First-principles data

| Formula | Symmetry | Case | Functional | Result |
|---|---|---|---|---|
| ordered Cd0.5Zn0.5Te | R3m | ε_biax = -2.25% in the (0001) plane | AM05 | energy relative to the unstrained cell 9.783 meV/atom; mean in-plane stress, positive in tension -1.940 GPa |
| YScAl2N4 | Pmm2 | under biaxial strain of -3% in the (001) plane, other dimensions fixed | SevenNet-l3i5 (machine-learned potential) | energy relative to the unstrained cell 29.89 meV/atom; mean in-plane stress, positive in tension -15.54 GPa |
| layered LiNbO2 | - | -2.4% uniaxial strain parallel to [0001] | CHGNet 0.3.0 (machine-learned potential) | energy relative to the unstrained cell 1.759 meV/atom; uniaxial stress, positive in tension -2.543 GPa |
| ordered SnGePI0.5Br0.5 | - | 2D sheet, +0.75% equibiaxial in-plane strain | DFT (PBEsol) | energy relative to the unstrained cell 0.481 meV/atom; mean in-plane stress, positive in tension 0.591 N/m |
| hexagonal LaCl3 | - | ε_biax = -1.6% in the (0001) plane | DFT (PBE) | energy relative to the unstrained cell 1.774 meV/atom; mean in-plane stress, positive in tension -0.664 GPa |
| GeSb2SeTe3 | - | 2D sheet, +1% equibiaxial in-plane strain | PET-OMAD-S (machine-learned potential) | energy relative to the unstrained cell 1.169 meV/atom; mean in-plane stress, positive in tension 0.847 N/m |
| WSSe | P-3m1 | +3% shear strain between [1-100] and [11-20] | PET-OMat-S+D3(BJ) (machine-learned potential) | energy relative to the unstrained cell 4.334 meV/atom; shear stress 2.482 GPa |
| beta′-NbRu | - | +1.2% uniaxial strain parallel to [110] | PET-OMat-S (machine-learned potential) | energy relative to the unstrained cell 0.995 meV/atom; uniaxial stress, positive in tension 1.638 GPa |
| ordered W0.5Mo0.5SeTe | P3m1 | +0.8% uniaxial strain parallel to [1-100] | rev-vdW-DF2 | energy relative to the unstrained cell 0.622 meV/atom; uniaxial stress, positive in tension 1.131 GPa |
| ordered Sn0.5Ge0.25Si0.25O2 | P2/m | ε_biax = +0.75% in the (001) plane | rigid-ion Morse (force field) | energy relative to the unstrained cell 1.447 meV/atom; mean in-plane stress, positive in tension 2.950 GPa |
| ordered MnS0.5Te0.5 | P2_1/m | -2.4% uniaxial strain parallel to [001] | SevenNet-0 (machine-learned potential) | energy relative to the unstrained cell 2.361 meV/atom; uniaxial stress, positive in tension -1.587 GPa |
| Y2Sc5InN8 | Cmmm | +0.75% shear strain between [010] and [001] | PET-OMat-S (machine-learned potential) | energy relative to the unstrained cell 0.287 meV/atom; shear stress 0.963 GPa |
| Zn3Ga2O6 | R3m | +3% shear, axes [11-20] and [1-100] | MACE-MPA-0 (machine-learned potential) | energy relative to the unstrained cell 1.178 meV/atom; shear stress 1.084 GPa |
| YLuO3 | P3m1 | +3% biaxial strain in the (0001) plane, other dimensions held | CHGNet 0.3.0 (machine-learned potential) | energy relative to the unstrained cell 26.01 meV/atom; mean in-plane stress, positive in tension 9.819 GPa |
| GeSi2 | Cm | ε_biax = +0.75% in the (001) plane | Tersoff (force field) | energy relative to the unstrained cell 1.132 meV/atom; mean in-plane stress, positive in tension 1.153 GPa |
| ordered ZrPCl0.5Br0.5 | - | 2D sheet, -1% equibiaxial in-plane strain | PET-OMat-S (machine-learned potential) | energy relative to the unstrained cell 0.949 meV/atom; mean in-plane stress, positive in tension -0.695 N/m |